Simulation summary

We ran PBEsol on hexagonal perovskite MgCsCl₃ and found that its bulk modulus B0 is 16 GPa. When ScZrSi4 (F-43m) is calculated with MACE-MPA-0 (machine-learned potential), the bulk modulus B0 is 108 GPa. We ran HSE06 on InCuSc (P6₃/mmc) and found that its bulk modulus B0 is 83 GPa. We ran PET-MAD-S 1.6 (machine-learned potential) on Sn₈PtCu (C222) and found that its bulk modulus B0 is 55 GPa.